Formula  Space group  Case  Theory  Result
CaSrHf2O6  P4/mmm  -  MACE-MPA-0+D3(BJ) (machine-learned potential)  GH 90.63 GPa; Young's modulus (Voigt–Reuss–Hill average) 231.5 GPa; elastic stiffness c11 357.0 GPa; elastic stiffness c12 82.19 GPa; elastic stiffness c13 80.22 GPa; elastic stiffness c33 359.4 GPa
tetragonal AsMgNa  P4/nmm  -2.25% biaxial strain in the (001) plane, other dimensions held  GW (G0W0@PBE)  theoretical band gap Eg 1.86 eV